formula & space group & case & method & remark & result \\
\hline
trigonal Al3 As1 P1 Sb1 & P3m1 & -3% biaxial strain in the (0001) plane & DFT (r2SCAN) & - & lattice constant a 3.958 Å; lattice constant c 10.19 Å; density 3.708 g/cm³; mean distance to the nearest neighbour 2.430 Å; shortest distance from Al to its first shell of neighbours 2.373 Å; longest distance from Al to its first shell of neighbours 2.651 Å \\
monoclinic Cd1 Cu1 O6 Zn4 & Cm & - & SevenNet-l3i5 (machine-learned potential) & - & volume 13 Å³ per atom \\
orthorhombic Hf1 Mo1 N3 Ti1 & Imm2 & - & DFT-PBEsol & - & volume 10 Å³ per atom \\
monoclinic Ge4 Ni2 Pd1 Ru1 & Pm & - & DFT (LDA) & doubtful: it includes the strain energy of another functional's geometry & energy of formation -0.4 eV per atom \\
trigonal Co1 Mn1 Pt1 & P3m1 & - & DFT-PBEsol & - & density of states within about 0.2 eV of the Fermi level 1.335 states/eV per atom; mean Fermi velocity 2.372 10⁵ m/s; spin polarisation near the Fermi level 16.90 %; largest spin moment on one atom 2.841 μB \\
tetragonal As1 Co1 Cr1 & P4/nmm & +3% biaxial strain in the (001) plane & PET-OMat-S (machine-learned potential) & - & energy relative to the unstrained cell 8.923 meV/atom; mean in-plane stress, positive in tension 4.366 GPa \\
Al2PAs & R3m & +2.4% biaxial strain in the (0001) plane & PBE+D3(BJ) & - & volume 22 Å³ per atom \\
tetragonal Fe9 Pd1 Pt2 & P4/mmm & - & EAM (force field) & - & volume 12 Å³ per atom \\
orthorhombic B4 Co1 Mn1 & Pmm2 & -1.2% biaxial strain in the (001) plane & DFT-PBE & - & computed band gap 0.0 eV \\
tetragonal Li1 S2 Sb1 & P4/mmm & - & WC & - & volume 20 Å³ per atom \\
Cd5S3Se2 & R3m & +2% biaxial strain in the (0001) plane & HSEsol & - & computed smallest direct gap 1.594 eV \\
Al3AgSn & Cm & at 2.5 GPa & DFT-PBEsol & - & density of states within about 0.2 eV of the Fermi level 0.389 states/eV per atom \\